Task: estimate the r²SCAN result for Cs3Ag2PbF9 (P-3m1, trigonal).
Answer: DOS(EF) 0.27 per eV per atom

Q: What does r²SCAN give for ordered Ga0.125Al0.875 (Fm-3m, cubic)?
A: The DOS(EF) is 0.41 per eV per atom.

Q: What does r²SCAN give for CuCr4GeS8 (F-43m)?
A: The DOS(EF) is 0.11 per eV per atom.

Task: estimate the r²SCAN result for Pd3In2Se2 (R-3m, rhombohedral).
Answer: DOS(EF) 0.41 per eV per atom

Q: What does r²SCAN give for SrAl3 (P63/mmc)?
A: The DOS(EF) is 0.63 per eV per atom.

Q: What does r²SCAN give for L12 YPd3?
A: The DOS(EF) is 0.31 per eV per atom.

Task: estimate the r²SCAN result for SrPdP (P2_13, cubic).
Answer: DOS(EF) 0.20 per eV per atom

Task: estimate the r²SCAN+U result for Mn3O5F (C2/m, monoclinic).
Answer: DOS(EF) 0.14 per eV per atom